First-principles data

ordered InSb$_{0.75}$P$_{0.25}$ (space group P$\bar{4}$3m), under uniaxial strain of -1.5% in the [110] direction by DFT (LDA) → E$_{strain}$ 1.321 meV per atom, uniaxial stress (+ tensile, − compressive) -0.956 GPa
ordered WSe$_{1.5}$Te$_{0.5}$ (space group Imm2), (010) in-plane biaxial strain of -1% by PBE+D3(BJ) → maximum first-shell Se–neighbour separation r$_{max}$ 2.542 Å, strain perpendicular to the (010) plane 0.447 %
HfTaC2 (space group P-4m2) by DFT (PBEsol) → lattice parameter along the a axis 3.446 Å, lattice parameter c 4.914 Å, crystal density 10.91 g/cc, avg. NN distance r$_{NN}$ 2.096 Å, shortest center-to-vertex distance in the Ta coordination polyhedron 2.074 Å, maximum first-shell Ta–neighbour separation r$_{max}$ 2.074 Å; vs measured: Ta0.5Hf0.5C (alloy, rock salt, Fm-3m): density = 13.6 g/cm³ (X-ray diffraction)
ordered Hf$_{0.5}$Ti$_{0.5}$RuO$_4$ (space group P2/m), under uniaxial strain of +2.4% in the [100] direction by DFT (PBEsol) → E$_{strain}$ 2.242 meV per atom, uniaxial stress (+ tensile, − compressive) 2.985 GPa
Zr-Pb compound ZrPb$_3$ (space group I4/mmm) by SCAN → volume 26 Å^3/atom
PrY (space group R-3m) by WC (remark: not the ground state) → magnetization M 1.3 μB per atom
ordered Ba$_{0.5}$Sr$_{0.5}$HfO$_3$ (space group Imm2), under an applied pressure of 20 GPa by DFT (r2SCAN) → lattice parameter along the a axis 5.652 Å, cell length b 7.950 Å, lattice parameter c 5.708 Å, crystal density 8.778 g/cc, avg. NN distance r$_{NN}$ 2.118 Å, maximum first-shell Ba–neighbour separation r$_{max}$ 3.152 Å
ordered CdS$_{0.25}$Se$_{0.25}$Te$_{0.5}$ (space group Pm) by rev-vdW-DF2 → N(E) within ~0.2 eV of E$_F$ 0.240 states/eV per atom
tungsten vanadium oxide (WVO$_4$) (space group Pmma), under uniaxial strain of -0.5% in the [100] direction by DFT (PBE) → magnetization M 0.2 μB per atom
Sn2Ge3S2Te3 (space group Cm) by PET-MAD-S 1.6 (machine-learned potential) → volume 27 Å^3/atom
Ag2SnSi (space group Pmn21) by DFT (r2SCAN) → crystal density 7.523 g/cc, avg. NN distance r$_{NN}$ 2.678 Å, lattice parameter along the a axis 3.735 Å, cell length b 6.427 Å, lattice parameter c 6.667 Å, ⟨d⟩ from the Ag site to its 9 NNs 2.865 Å
Hf2Nb2VN5 (space group I4/mmm) by PET-OMat-S (machine-learned potential) → lowest zone-center optical phonon frequency (negative if imaginary) -113.5 1/cm